Simulation summary

Q: What does ωB97M-V//r2SCAN+rVV10 give for the reaction butanal → butanal* (bound by its C and its O) on hydroxylated monoclinic ZrO₂ (1̄11) surface with a bridging OH density of 4.5 nm⁻² (cell footprint 1.33 nm²) (remark: r2SCAN+rVV10 missed its lab check on barriers)?
A: The TS energy relative to separated reactants is -1.06 eV.

Task: estimate the rev-vdW-DF2//r2SCAN+rVV10 result for the reaction Ru(dmbd)(CO)3 → Ru(CO)3* + dmbd* (Ru(dmbd)(CO)3 = tricarbonyl(2,3-dimethylbutadiene)ruthenium) at a full inhibitor layer of butanethiol (bound by BuSH → C4H9S* + ½ H2; 5.6 per nm²) on clean (100) surface of TiN (cell footprint 1.78 nm²) (remark: not checked against measurements; from a constrained structure, not a true saddle; the inhibitors move aside, over an unknown barrier; the reference layer relaxed to a lower form).
Answer: TS energy relative to separated reactants 6.36 eV and ΔETS, inhibited minus uninhibited surface, each at its best site 6.85 eV

Q: What does rev-vdW-DF2//r2SCAN+rVV10 give for the reaction Mo(CO)6 → MoC6O6(NH2)* (in which the surface's Si-N bond parts, with what it took from the surface in brackets) at a full inhibitor layer of acetylacetone (enol) (bound by Hacac + NH2* → C5H7O2* + NH3; 3.4 per nm²), less one molecule per cell, on amorphous Si₃N₄ film surface with NH₂ and NH site densities of 4.3 and 4.3 nm⁻², respectively (cell footprint 1.16 nm²) (remark: not checked against measurements; an unconfirmed saddle; its edge-sharing tetrahedra may be unusually reactive; one patch of a glass that a learned potential made; the slab has a lower form)?
A: The TS energy relative to separated reactants is 1.09 eV, the transition-state energy relative to the adsorbed state is 1.64 eV and the ΔETS, inhibited minus uninhibited surface, each at its best site is 0.06 eV.

Q: What does optB88-vdW//r2SCAN+rVV10 give for the reaction Mo(NtBu)2(NMe2)2 → Mo(NtBu)(NMe2)2* + NtBu* (Mo(NtBu)2(NMe2)2 = bis(tert-butylimido)bis(dimethylamido)molybdenum) at a full inhibitor layer of butylphosphonic acid (bound by BuPO3H2 → PC4H10O3* + ½ H2; 5.4 per nm²) on clean (110) surface of tungsten (cell footprint 1.48 nm²) (remark: not checked against measurements; a structure isn't fully relaxed; a surface atom is drawn up, over an unknown barrier; its electronic state is in doubt; the inhibitors move aside, over an unknown barrier; the top may be a constrained point on the way into the layer)?
A: The TS energy relative to separated reactants is 10.09 eV and the ΔETS, inhibited minus uninhibited surface, each at its best site is 14.58 eV.

Q: What does HSE06-D3(BJ)//r2SCAN+rVV10 give for the reaction [C2H3O2]* + RuCpEt(CO)2 → [C2H3O2]Ru(C5H5)Et(CO)* + CO (RuCpEt(CO)2 = dicarbonyl(cyclopentadienyl)(ethyl)ruthenium) at a full inhibitor layer of acetic acid (bound by AcOH + OH* → C2H3O2* + H2O; 0.7 per nm²) on methylated amorphous SiO2 (a model of SiOCH), with 2.8 Si-CH3 and 1.4 OH per nm² (1.45 nm² cell) (remark: not checked against measurements; an unconfirmed saddle; one patch of a glass that a learned potential made; the slab may have a lower form)?
A: The TS energy relative to separated reactants is 1.90 eV and the transition-state energy relative to the adsorbed state is 2.57 eV.

Q: What does RPBE//r2SCAN+rVV10 give for the reaction C4H10O3P* + H2O → BuPO3H2 + OH* at a full inhibitor layer of butylphosphonic acid (bound by BuPO3H2 → PC4H10O3* + ½ H2; 5.7 per nm²) on clean (0001) surface of ruthenium (cell footprint 1.57 nm²) (remark: r2SCAN+rVV10 missed its lab check on layers' densities and losses; a higher saddle may lie on the way; a lower path may exist)?
A: The TS energy relative to separated reactants is 2.01 eV.

Q: What does r2SCAN+rVV10 give for the reaction O-[C2H5]* + MoO2Cl2 → O-MoOCl2(O[C2H5])* at a full inhibitor layer of iodoethane (bound by EtI + H* → C2H5* + HI; 4.5 per nm²), less one molecule per cell, on amorphous Al2O3 with 7.2 OH per nm² (1.11 nm² cell) (remark: not checked against measurements; one patch of a glass that a learned potential made; the slab has a lower form)?
A: The TS energy relative to separated reactants is 1.47 eV, the transition-state energy relative to the adsorbed state is 2.65 eV and the reaction energy from the separated reactants to the adsorbed products is -0.86 eV.

Q: What does rev-vdW-DF2//r2SCAN+rVV10 give for the reaction Ru(chd)(CO)3 → RuC8H7O2* + H* + CO* (in which further bonds part too; Ru(chd)(CO)3 = tricarbonyl(1,3-cyclohexadiene)ruthenium) on clean (111) surface of copper (cell footprint 0.88 nm²) (remark: r2SCAN+rVV10 missed its lab check on barriers)?
A: The TS energy relative to separated reactants is 0.62 eV.